First-principles data

GeV3OS4 in P-1 by r2SCAN+rVV10 → density 4.12 g/cm³, energy above competing phases 98 meV/atom, cohesive energy 5.04 eV/atom, states at Fermi level 0.16 per eV per atom
Sc3In3N2O6F16 in P-1 by DFT (r2SCAN) → density 3.42 g/cm³, energy above competing phases -1 meV/atom, cohesive energy 4.72 eV/atom
Ru4V3Ta in Im-3m by DFT (r2SCAN) → density 10.83 g/cm³, energy above competing phases 64 meV/atom, cohesive energy 6.21 eV/atom, states at Fermi level 1.02 per eV per atom
ZnGeSiO5 in Pnma by DFT (r2SCAN) → density 4.86 g/cm³, energy above competing phases 67 meV/atom, cohesive energy 5.20 eV/atom
TiHfCrO7 in C2 by r2SCAN+rVV10 → density 4.37 g/cm³, energy above competing phases 84 meV/atom, cohesive energy 6.30 eV/atom
SnVAs2 in C2/m by r2SCAN+rVV10 → density 6.65 g/cm³, energy above competing phases 191 meV/atom, cohesive energy 3.82 eV/atom, states at Fermi level 0.36 per eV per atom
Ta2VN5 in P21/m by DFT (r2SCAN) → density 8.26 g/cm³, energy above competing phases 106 meV/atom, cohesive energy 6.65 eV/atom
Co3MnTi4 in Im-3m by DFT (r2SCAN) → density 6.66 g/cm³, energy above competing phases 6 meV/atom, cohesive energy 4.86 eV/atom, states at Fermi level 0.53 per eV per atom
NbZnF6 in Pnma by r2SCAN+rVV10 → density 4.95 g/cm³, energy above competing phases 22 meV/atom, cohesive energy 4.74 eV/atom
Sr2MgS3 in P63/mmc by r2SCAN+rVV10 → density 3.38 g/cm³, cohesive energy 4.53 eV/atom
Cr5B4 in Cmcm by DFT (r2SCAN) → density 6.31 g/cm³, energy above competing phases 134 meV/atom, cohesive energy 4.93 eV/atom, states at Fermi level 0.49 per eV per atom
Al2FeBr8 in C2/m by r2SCAN+U+rVV10 → density 3.75 g/cm³, energy above competing phases 4 meV/atom
Sn3Si3Bi in P1 by DFT (r2SCAN) → density 5.21 g/cm³, energy above competing phases 65 meV/atom, cohesive energy 3.66 eV/atom, states at Fermi level 0.06 per eV per atom
NbCrC2 in R-3m by DFT (r2SCAN) → density 6.88 g/cm³, energy above competing phases 67 meV/atom, cohesive energy 6.54 eV/atom, states at Fermi level 0.12 per eV per atom
VSn3O5 in P21/c by r2SCAN+U+rVV10 → density 5.81 g/cm³, energy above competing phases 36 meV/atom
AlHTe in P21/c by r2SCAN+rVV10 → density 4.14 g/cm³, energy above competing phases 26 meV/atom, cohesive energy 3.16 eV/atom
ScFeZn2O5 in Pm by r2SCAN+U → density 4.96 g/cm³, energy above competing phases 13 meV/atom
TiWO4 in P21/c by DFT (r2SCAN) → density 7.66 g/cm³, energy above competing phases 28 meV/atom, cohesive energy 6.69 eV/atom, states at Fermi level 0.09 per eV per atom
Nb3N in P-6m2 by DFT (r2SCAN) → density 8.07 g/cm³, cohesive energy 6.46 eV/atom, states at Fermi level 0.825 per eV per atom
Fe2Zn5Cd2S10 in Pma2 by r2SCAN+rVV10 → density 4.12 g/cm³, energy above competing phases 64 meV/atom, cohesive energy 3.48 eV/atom
Mg3W7N12 in P-31m by DFT (r2SCAN) → density 11.32 g/cm³, energy above competing phases 2 meV/atom, cohesive energy 6.22 eV/atom, states at Fermi level 0.02 per eV per atom
Ta12LiO12 in P4/mmm by DFT (PBEsol) → density 13.20 g/cm³, energy above competing phases 65 meV/atom, states at Fermi level 0.35 per eV per atom
MgC in P42/mnm by r2SCAN+rVV10 → density 2.09 g/cm³, energy above competing phases 330 meV/atom, cohesive energy 4.43 eV/atom, states at Fermi level 0.27 per eV per atom
TiCrCaSrO6 in C2/c by r2SCAN+U → density 4.79 g/cm³, energy above competing phases 44 meV/atom
InZnGeN3 in Pna21 by DFT (r2SCAN) → density 6.43 g/cm³, energy above competing phases 36 meV/atom, cohesive energy 3.91 eV/atom
GaCu5Li2Cs4F24 in P2/m by r2SCAN+U → density 4.43 g/cm³, energy above competing phases 0 meV/atom
Ni3Ac2O9 in I23 by DFT (r2SCAN) → density 7.35 g/cm³, energy above competing phases 25 meV/atom, cohesive energy 5.25 eV/atom
FeCaN in P42/mmc by DFT (PBEsol) → density 4.12 g/cm³, energy above competing phases 73 meV/atom, states at Fermi level 0.63 per eV per atom
MoAu2Pd2Te5 in P4/mmm by r2SCAN+rVV10 → density 9.76 g/cm³, energy above competing phases 291 meV/atom, cohesive energy 3.48 eV/atom, states at Fermi level 0.61 per eV per atom
barium cuprate in Pnma by r2SCAN+U → density 5.99 g/cm³
BeCo2B in P-6m2 by DFT (r2SCAN) → density 6.57 g/cm³, energy above competing phases 231 meV/atom, cohesive energy 4.91 eV/atom, states at Fermi level 0.38 per eV per atom
BiGa2SrAs in C2/m by r2SCAN+rVV10 → density 6.20 g/cm³, energy above competing phases 52 meV/atom, cohesive energy 3.30 eV/atom, states at Fermi level 0.01 per eV per atom